At the r2SCAN meta-GGA level, Rh$_{7}$ScBa$_{8}$F$_{40}$ [P$\bar{1}$, #2] shows a shear modulus of elasticity of 29 GPa and a Young modulus of 74 GPa.
According to r2SCAN meta-GGA, the (110) surface of KNa2CuO2 [I4mm] has a surface energy γ of 0.49 J m⁻².
At the r2SCAN meta-GGA level, Hf$_{5}$Ga$_{2}$N$_{3}$ [R$\bar{3}$m, #166] shows a V/N of 14.6 Å³/atom.
According to r²SCAN with independent particles and HSE06's gap, at long wavelengths, Al$_{7}$Ge$_{8}$SbO$_{28}$ [P1, #1] (gap: HSE06, wavelength: 589, thickness: 500) has an independent-particle refractive index in the long-wavelength limit of 1.75 and a long-wavelength birefringence in the independent-particle approximation of 0.041.